DFT results

According to r2SCAN, a MnRbCs2O4(100) slab in Imm2, No. 44 (15.7 Å film) has a calculated band-gap energy of 1.67 eV.

According to r2SCAN+rVV10, an Al3Mn4Ta(110) slab in P4/mmm, No. 123 (6.3 Å film) (remark: doubtful) has a DOS near EF (about ±0.2 eV) of 0.662 states/eV per atom and a spin polarization near the Fermi level of -43.24 %.

According to PBEsol, a Zn-for-Cu substitution in CuPdMgO4 in Imma, No. 74 (1 in 4) (remark: doubtful: the moment doesn't fit the electron count, so bands are partly filled on this k-mesh) has a calculated electronic gap between occupied and empty levels of 0.000 eV.

According to HSE06, a Pt-for-Pd substitution (next to 5 Mn and 9 Pd) in Pd3Mn2 in I4/mmm, No. 139 (6.67% Pt) (remark: not the ground state) has a M_tot per cell of 48.04 μB and a largest local spin magnetic moment μ_spin of 4.410 μB.

At the PBEsol+D3(BJ) level, a free-standing 2D crystal of Bi2O2BrI in P4mm, No. 99 (2 layers) shows an average electron effective mass of 0.22 m0.

At the BEEF-vdW level, Rh3Co5 in P2/m (remark: doubtful: it includes the strain energy of another functional's geometry) shows an E_f of 0.07 eV atom⁻¹.

According to r2SCAN+rVV10, a NiCo(010) slab in Pnma, No. 62 (7.9 Å film) has a net magnetic moment μ of 1.31 μB per atom.

According to B1WC, Bi3SbSe2Te4 in Cm, No. 8 has a calculated band-gap energy of 1.03 eV.